First-principles data

DFT (PBEsol) gives orthorhombic Y3Cu4Ge4 (space group Immm, no. 71) (+1.5% uniaxial strain parallel to [001]) an energy difference ΔE with respect to the unstrained lattice of 2.369 meV atom⁻¹ and a uniaxial stress (+ tensile, − compressive) of 2.875 GPa.
MEAM (force field) gives tetragonal MnNi5Fe2 (space group I4/mmm, no. 139) ((001) in-plane biaxial strain of -1%) an energy difference ΔE with respect to the unstrained lattice of 2.258 meV atom⁻¹ and an average in-plane stress (tensile positive) of -3.226 GPa.
DFT (r2SCAN) gives PdPtCu2O4 (space group P2/m) (-3% uniaxial strain along [001]) (remark: doubtful) an energy difference ΔE with respect to the unstrained lattice of 6.937 meV atom⁻¹.
MACE-MPA-0 (machine-learned potential) predicts that tetragonal W2Ta3Ni (space group P4/mmm, no. 123) (under +6.75% shear between [001] and [100]) has an energy difference ΔE with respect to the unstrained lattice of 16.37 meV atom⁻¹ and a shearing stress (τ) of 4.885 GPa.
CHGNet 0.3.0 (machine-learned potential) gives Ti3Si5Ge (space group C2) (-1.5% uniaxial strain along [100]) an energy difference ΔE with respect to the unstrained lattice of 0.687 meV atom⁻¹ and a uniaxial stress (+ tensile, − compressive) of -0.969 GPa.
DFT (r2SCAN) gives tetragonal Ga2SnTe (space group I-42d, no. 122) (+3% uniaxial strain parallel to [100]) an energy difference ΔE with respect to the unstrained lattice of 3.953 meV atom⁻¹ and a uniaxial stress (+ tensile, − compressive) of 1.486 GPa.
DFT (PBEsol) gives tetragonal GeS2 (germanium disulfide) (space group I-42d, no. 122) (-1.5% uniaxial strain parallel to [001]) an energy difference ΔE with respect to the unstrained lattice of 0.239 meV atom⁻¹ and a uniaxial stress (+ tensile, − compressive) of -0.178 GPa.
PET-OMat-S (machine-learned potential) gives monoclinic Cd4Zn2S3Te3 (space group Cm, no. 8) ((001) in-plane biaxial strain of +0.5%) an energy difference ΔE with respect to the unstrained lattice of 0.391 meV atom⁻¹ and an average in-plane stress (tensile positive) of 0.437 GPa.